Simulation summary

MACE-MPA-0 (machine-learned potential) run on Cu3IrTi4 (space group P4mm) finished: bulk elastic modulus = 149 GPa
PET-MAD-S 1.6 (machine-learned potential) run on chalcopyrite InCuS2 (space group I-42d) finished: wavenumber of the lowest-lying optical phonon at the Brillouin zone centre (negative if imaginary) = 63.73 cm^-1